Computed values

1. ZnO(0001) with a Fe3Sn overlayer: r2SCAN with HSE06 band edges (remark: this method failed its lab check) φBn -0.08 eV